Experimentally, unstrained TiS2 (C6 (CdI2 type), P-3m1) has an optical gap of 0.7 eV (298 K, near-stoichiometric, slightly Ti-rich). When 1T-TiS2 ((0001) plane strained biaxially by -1%) is calculated with DFT (LDA), the calculated band gap Eg is 0.00 eV. We ran DFT-PBEsol on TaVO5 (P21/m) (on the lattice of TaNbO5) and found that its calculated band gap Eg is 1.23 eV. When Ga2Al2N3P (Pm, #6) is calculated with DFT-PBE, the calculated band gap Eg is 0.34 eV. In the lab, unstrained SnO (P4/nmm) shows a band gap of 0.7 eV (indirect, approximate). When alpha-SnO (P4/nmm) (+1% biaxial strain in the (001) plane) is calculated with DFT-PBE, the calculated band gap Eg is 0.15 eV.